First-principles data

At the r²SCAN on HSE06 geometries level, Mn replacing Al in AlN (aluminium nitride) (charge 0, spin 2, about C3v symmetry, nucleus: Al with 4 N at 1.88 to 1.91 Å, 3.09 Å from the atom with the most spin, mean of 3 alike) shows a ²⁷Al quadrupolar coupling constant of -2.51 MHz and a N↑ − N↓ in the atom's Voronoi cell of 0.009 electrons. According to r²SCAN on HSE06 geometries, the Zr-Y pair (Zr_Al–Y_Al) in alpha-aluminum(III) oxide (charge 0, spin 1/2, about C3 symmetry, nucleus: Al with 6 O at 1.82 to 1.99 Å, 2.91 Å from the atom with the most spin, mean of 3 alike) has a ²⁷Al quadrupolar coupling constant of 3.48 MHz and a N↑ − N↓ in the atom's Voronoi cell of 0.002 electrons.